Calculated properties

Within HSE06, monoclinic ordered Bi2Se1.5Te1.5 (Cm) is found to have a theoretical largest spacing between adjacent energy levels near the Fermi level of 0.633 eV and a theoretical HOMO-LUMO gap of 0.633 eV. Within GGA-PBEsol, cubic Ag1 Ti3 (Pm-3m) is found to have a total DOS at the Fermi energy of 2.206 states/eV per atom and an average Fermi velocity of 1.521 10⁵ m/s. orthorhombic Nb1 O8 Ta2 W1 (Pmmm) was studied in CHGNet 0.3.0 (machine-learned potential) (remark: doubtful: it relaxed to a cell whose proportions differ from the given one's by over 8%), where its maximum zone-centre phonon frequency ω_max of the modelled cell equals 507.6 cm-1. Within LAK, the neutral oxygen vacancy (next to 1 Ge and 2 Sn) in orthorhombic ordered Sn0.5Si0.25Ge0.25O2 (Immm) (supercell size: 24 atoms, reference: pure elements) (remark: doubtful: it includes the strain energy of another functional's geometry) is found to have a formation enthalpy of 4.69 eV. Within HSE06@PBE, a (11-20) film of RbSrCO3F (about 8 Å thick, with Se for the outermost O) is found to have an electron affinity (EA) of 2.01 eV. Within PBE+D3(BJ), a 2D sheet of tetragonal copper monochloride (P4_2/ncm) (3-layer slab) is found to have an electron affinity (EA) of 3.49 eV. The (010) face of monoclinic ordered In0.25Al0.75As (Cm) (film thickness 10.2 Å) was studied in GGA-PBE (remark: doubtful: it includes the strain energy of another functional's geometry), where its surface energy σ equals 0.63 J m-2. The neutral tin vacancy in rhombohedral ordered ZnSn0.5Si0.5O3 (R3) (supercell size: 40 atoms, reference: pure elements) was studied in PET-OMat-S (machine-learned potential), where its formation enthalpy equals 8.26 eV. Within GGA-PBEsol, the (11-20) face of rhombohedral ordered ZnSe0.5Te0.5 (R3m) (film thickness 6.2 Å) is found to have an electron affinity (EA) of 3.79 eV. Na3Y3Se5S (Cm) was studied in GGA-PBEsol, where its reciprocal of the direction-averaged inverse hole effective mass equals 0.444 mₑ, its G_Hill equals 27.18 GPa, its Young's modulus (Voigt–Reuss–Hill average) equals 67.10 GPa, its maximum zone-centre phonon frequency ω_max of the modelled cell equals 240.9 cm-1, its mixing energy relative to NaYS2 and NaYSe2 in the R-3m structure equals 2.749 meV/atom and its Poisson's ratio νH in the Hill approximation equals 0.234. Within GGA-PBEsol, ScCuO2 (C2/m) is found to have a lattice constant a of 5.554 angstrom, a cell length b of 3.207 angstrom, a unit-cell parameter c of 5.957 angstrom, a density of 4.627 g/cm³, a mean nearest-neighbour distance of 1.890 angstrom and a mean interatomic distance between scandium and its 6 nearest neighbouring atoms of 2.111 angstrom. The (110) face of CsCl-type CoFe (film thickness 7.9 Å) was studied in r²SCAN, where its magnetic moment per atom equals 2.32 Bohr magnetons per atom. Within HSE06@PBE, the (010) face of monoclinic ordered GeS0.2Te0.8 (Cm) (film thickness 4.1 Å) is found to have an E_vac − E_VBM of 4.65 eV. Within r2SCAN+rVV10, a substitutional bismuth impurity at the lead site (next to 1 Se and 5 Te) in tetragonal Pb3 Se1 Sn1 Te3 (P4/mmm) (substitution level 1/12) (remark: doubtful) is found to have a substitution energy E_sub of 0.91 eV. Within LDA, a (001) film of HfZrO4 (about 8 Å thick ({101} on the underlying tetragonal axes)) is found to have an electron affinity (EA) of 3.37 eV. Within MACE-MPA-0 (machine-learned potential), the (11-20) face of rhombohedral ordered In0.5Ga0.5As0.5Sb0.5 (R3m) (film thickness 6.4 Å) is found to have a surface energy σ of 0.35 J m-2. Within GGA-PBEsol, the (0001) surface of ReRu3 (P63/mmc) (8.6 Å film) is found to have a mean nearest-neighbour distance of 2.549 angstrom, a separation of the film's two opposite outermost atomic planes of 6.307 angstrom and a minimum interatomic distance of 2.539 angstrom. Within GGA-PBEsol, a neutral Sb vacancy (5-fold site) in ThSb2 (Cmme) (under +1.5% of biaxial strain in the (110) plane, 24-atom cell, Sb-rich) (remark: doubtful) is found to have a formation enthalpy of 2.40 eV. Within r²SCAN, a substitutional manganese impurity at the iron site (next to 2 Co, 4 Fe and 6 Ni) in monoclinic Co1 Fe2 Ni2 (Cm) (25% Mn doping) is found to have a spin polarization near EF of -62.79 %, a net spin magnetization integrated over the cell of 18.47 μB and a maximum local spin moment of 3.458 μB. Within PET-OMat-S (machine-learned potential), the (11-20) face of rhombohedral Fe2 Hf1 Mo1 Sb2 (R3m) (film thickness 4.2 Å) is found to have a surface energy σ of 1.55 J m-2. The (11-20) surface of PbSnTe3 (R3m) (8.7 Å film) was studied in optB88-vdW, where its electron affinity (EA) equals 4.44 eV. Within HSE06, the (11-20) face of trigonal Bi2 Ca1 Mg2 (P-3m1) (film thickness 9.6 Å) is found to have an E_vac − E_VBM of 4.37 eV. Na2O (Fm-3m) was studied in PBE0@PBE, where its theoretical band gap equals 4.18 eV. Within r²SCAN, rhombohedral ordered Mg0.125Hg0.375Zn0.5S (R3m) is found to have a density of 5.343 g/cm³, a mean nearest-neighbour distance of 2.379 angstrom, a lattice constant a of 7.905 angstrom, a unit-cell parameter c of 19.71 angstrom, a mean interatomic distance between mercury and its 4 nearest neighbouring atoms of 2.532 angstrom and a mean interatomic distance between magnesium and its 4 nearest neighbouring atoms of 2.430 angstrom. The (11-20) face of rhombohedral ordered Cd0.5Zn0.5Te (R3m) (film thickness 9.0 Å) was studied in PBE0@PBE, where its electron affinity (EA) equals 3.20 eV. O substituting for N in AgSrN (P42/mmc) (1 in 8) was studied in GGA-PBE, where its lattice constant a equals 4.122 angstrom, its unit-cell parameter c equals 7.187 angstrom, its average bond length at the dopant site (2 nearest neighbors) equals 2.110 angstrom and its relative change in volume per atom equals 0.752 %. A substitutional arsenic impurity at the germanium site (site 4 of 4) in triclinic ordered Si0.5Ge0.5 (P1) (substitution level 1/16) was studied in GGA-PBEsol, where its lattice constant a equals 3.917 angstrom, its cell length b equals 6.791 angstrom, its unit-cell parameter c equals 6.833 angstrom, its average bond length at the dopant site (4 nearest neighbors) equals 2.456 angstrom and its relative change in volume per atom equals -0.161 %. Within PBE0, trigonal Cd1 Mg2 O6 Zn3 (P3m1) is found to have a theoretical largest spacing between adjacent energy levels near the Fermi level of 2.540 eV and a theoretical HOMO-LUMO gap of 2.540 eV. trigonal C3 Ge1 Si3 Sn1 (P3m1) was studied in PET-OMAD-S (machine-learned potential), where its bulk modulus K equals 138 GPa. Within GGA-PBE, the (11-20) surface of FePd (R-3m) (5.4 Å film) (remark: doubtful) is found to have a spin polarization near EF of -67.31 %. The (100) face of tetragonal Al4 Cu1 Ru1 (P4/nmm) (film thickness 8.3 Å) was studied in WC, where its work function equals 4.03 eV. In experiments on Ag (Fm-3m), the mean surface energy is 1.14 J/m² (crystal-vapor). Within GGA-PBEsol, the (0001) surface of hcp Ag (P63/mmc) (19.1 Å film) (remark: doubtful: it includes the strain energy of another functional's geometry) is found to have a surface energy σ of 1.00 J m-2.